Calculated properties

When TmWO4Cl [P-1, #2] is calculated with r2SCAN shifted to the HSE06 gap (remark: 4f levels left out), the onset of direct absorption at 1 per μm is 5.18 eV, the calculated onset above band gap is 0.45 eV, the onset of direct absorption at 10 per μm is 5.74 eV, the direct absorption at 589 nm is 0.00 per μm and the efficiency of an ideal solar cell 0.5 μm thick by direct absorption is 0.0 %. When NaMgFeF6 [P321, #150] is calculated with r2SCAN+U shifted to the HSE06 gap, the onset of direct absorption at 1 per μm is 6.20 eV, the calculated onset above band gap is 0.97 eV, the onset of direct absorption at 10 per μm is 6.35 eV, the direct absorption at 589 nm is 0.00 per μm and the efficiency of an ideal solar cell 0.5 μm thick by direct absorption is 0.0 %. When CsNa2AgCl4 [Cmcm, #63] is calculated with r2SCAN+rVV10 shifted to the HSE06 gap, the onset of direct absorption at 1 per μm is 4.80 eV, the calculated onset above band gap is 0.06 eV, the onset of direct absorption at 10 per μm is 5.77 eV, the direct absorption at 589 nm is 0.00 per μm and the efficiency of an ideal solar cell 0.5 μm thick by direct absorption is 0.0 %. We ran r2SCAN shifted to the HSE06 gap on BaSr2CdO4 [Cmcm, #63] and found that its onset of direct absorption at 1 per μm is 3.68 eV, its calculated onset above band gap is 0.05 eV, its onset of direct absorption at 10 per μm is 4.59 eV, its direct absorption at 589 nm is 0.00 per μm and its efficiency of an ideal solar cell 0.5 μm thick by direct absorption is 0.6 %. When LiBaGaO3 [Cmcm, #63] is calculated with r2SCAN shifted to the HSE06 gap, the onset of direct absorption at 1 per μm is 5.52 eV, the calculated onset above band gap is 0.63 eV, the onset of direct absorption at 10 per μm is 5.96 eV, the direct absorption at 589 nm is 0.00 per μm and the efficiency of an ideal solar cell 0.5 μm thick by direct absorption is 0.0 %. When Cs2ZnF4 [I4/mmm, #139] is calculated with r2SCAN shifted to the HSE06 gap, the onset of direct absorption at 1 per μm is 7.89 eV, the calculated onset above band gap is 0.94 eV, the onset of direct absorption at 10 per μm is 8.30 eV, the direct absorption at 589 nm is 0.00 per μm and the efficiency of an ideal solar cell 0.5 μm thick by direct absorption is 0.0 %. When C18H16CuNa2O16 [P-1, #2] is calculated with r2SCAN+rVV10 shifted to the HSE06 gap, the onset of direct absorption at 1 per μm is 3.81 eV, the calculated onset above band gap is 0.18 eV, the onset of direct absorption at 10 per μm is 4.74 eV, the direct absorption at 589 nm is 0.00 per μm and the efficiency of an ideal solar cell 0.5 μm thick by direct absorption is 0.2 %. When La2WO6 [P21/c] is calculated with r2SCAN shifted to the HSE06 gap, the onset of direct absorption at 1 per μm is 4.90 eV, the calculated onset above band gap is 0.30 eV, the onset of direct absorption at 10 per μm is 5.19 eV, the direct absorption at 589 nm is 0.00 per μm and the efficiency of an ideal solar cell 0.5 μm thick by direct absorption is 0.0 %. We ran r2SCAN+rVV10 shifted to the HSE06 gap on Rb3La2YSe6 [C2/m, #12] and found that its onset of direct absorption at 1 per μm is 3.36 eV, its calculated onset above band gap is 0.44 eV, its onset of direct absorption at 10 per μm is 3.49 eV, its direct absorption at 589 nm is 0.00 per μm and its efficiency of an ideal solar cell 0.5 μm thick by direct absorption is 1.7 %. When AlPO4 [P21] is calculated with r2SCAN shifted to the HSE06 gap, the onset of direct absorption at 1 per μm is 9.06 eV, the calculated onset above band gap is 1.64 eV, the onset of direct absorption at 10 per μm is 9.57 eV, the direct absorption at 589 nm is 0.00 per μm and the efficiency of an ideal solar cell 0.5 μm thick by direct absorption is 0.0 %. We ran r2SCAN+rVV10 shifted to the HSE06 gap on GdBi3O4Cl4 [Pmm2, #25] and found that its onset of direct absorption at 1 per μm is 4.17 eV, its calculated onset above band gap is 0.38 eV, its onset of direct absorption at 10 per μm is 5.07 eV, its direct absorption at 589 nm is 0.00 per μm and its efficiency of an ideal solar cell 0.5 μm thick by direct absorption is 0.0 %. We ran r2SCAN shifted to the HSE06 gap on K2BeSi4O10 [P21/c] and found that its onset of direct absorption at 1 per μm is 7.03 eV, its calculated onset above band gap is 0.45 eV, its onset of direct absorption at 10 per μm is 8.62 eV, its direct absorption at 589 nm is 0.00 per μm and its efficiency of an ideal solar cell 0.5 μm thick by direct absorption is 0.0 %. When C6H14Cl3N2NaO8 [P-1, #2] is calculated with r2SCAN+rVV10 shifted to the HSE06 gap, the onset of direct absorption at 1 per μm is 4.47 eV, the calculated onset above band gap is 0.03 eV, the onset of direct absorption at 10 per μm is 4.59 eV, the direct absorption at 589 nm is 0.00 per μm and the efficiency of an ideal solar cell 0.5 μm thick by direct absorption is 0.0 %. When C13H8AgF3N2O3S2 [P-1, #2] is calculated with r2SCAN+rVV10 shifted to the HSE06 gap, the onset of direct absorption at 1 per μm is 3.45 eV, the calculated onset above band gap is 0.04 eV, the onset of direct absorption at 10 per μm is 3.70 eV, the direct absorption at 589 nm is 0.00 per μm and the efficiency of an ideal solar cell 0.5 μm thick by direct absorption is 1.0 %. We ran r2SCAN shifted to the HSE06 gap on K2AgPbF8 [P-1] and found that its onset of direct absorption at 1 per μm is 3.68 eV, its calculated onset above band gap is 0.90 eV, its onset of direct absorption at 10 per μm is 5.00 eV, its direct absorption at 589 nm is 0.00 per μm and its efficiency of an ideal solar cell 0.5 μm thick by direct absorption is 0.2 %. When RbAcCr2O8 [P-3m1, #164] is calculated with r2SCAN shifted to the HSE06 gap, the onset of direct absorption at 1 per μm is 4.29 eV, the calculated onset above band gap is 0.00 eV, the onset of direct absorption at 10 per μm is 4.38 eV, the direct absorption at 589 nm is 0.00 per μm and the efficiency of an ideal solar cell 0.5 μm thick by direct absorption is 0.0 %.